Calculated properties

According to r2SCAN+rVV10, amorphous Ga50In43Zn7 oxide (remark: a learned potential made the glass; this method failed its lab check; its conductivities tend to be low) has a diffuson thermal conductivity (Allen-Feldman) at 300 K of 0.785 W/m-K and a thermal diffusivity at 300 K of 0.310 mm²/s. According to r2SCAN+rVV10, amorphous La61Hf39 oxide (remark: a learned potential made the glass; this method failed its lab check; its conductivities tend to be low) has a diffuson thermal conductivity (Allen-Feldman) at 300 K of 0.740 W/m-K and a thermal diffusivity at 300 K of 0.333 mm²/s. At the r2SCAN+rVV10 level, a-TiO2-GeO2-Ta2O5 (molar ratio 51.4:36.9:11.7) (remark: a learned potential made the glass; this method failed its lab check; its conductivities tend to be low) shows a diffuson thermal conductivity (Allen-Feldman) at 300 K of 0.767 W/m-K and a thermal diffusivity at 300 K of 0.345 mm²/s. According to r2SCAN+rVV10, a-C26Si74 (2.414 g/cc) (remark: a learned potential made the glass; this method failed its lab check; its conductivities tend to be low) has a diffuson thermal conductivity (Allen-Feldman) at 300 K of 0.805 W/m-K and a thermal diffusivity at 300 K of 0.446 mm²/s. At the r2SCAN+rVV10 level, a-HfO2-Al2O3-Y2O3-Ta2O5 (molar ratio 49.6:22.6:18:9.8) (remark: a learned potential made the glass; this method failed its lab check; its conductivities tend to be low) shows a diffuson thermal conductivity (Allen-Feldman) at 300 K of 0.843 W/m-K and a thermal diffusivity at 300 K of 0.344 mm²/s. According to r2SCAN+rVV10, a-Te58As36Ga6 (remark: a learned potential made the glass; this method failed its lab check; its conductivities tend to be low) has a diffuson thermal conductivity (Allen-Feldman) at 300 K of 0.139 W/m-K and a thermal diffusivity at 300 K of 0.113 mm²/s. According to r2SCAN+rVV10, a-SnO2-In2O3-SiO2-WO3 (molar ratio 63.6:13.6:13.6:9.1) (remark: a learned potential made the glass; this method failed its lab check; its conductivities tend to be low) has a diffuson thermal conductivity (Allen-Feldman) at 300 K of 0.673 W/m-K and a thermal diffusivity at 300 K of 0.290 mm²/s. At the r2SCAN+rVV10 level, a-Al2O3-SiO2-Li2O-SrO (molar ratio 39:41.2:8.1:11.8) (remark: a learned potential made the glass; this method failed its lab check; its conductivities tend to be low) shows a diffuson thermal conductivity (Allen-Feldman) at 300 K of 1.03 W/m-K and a thermal diffusivity at 300 K of 0.482 mm²/s.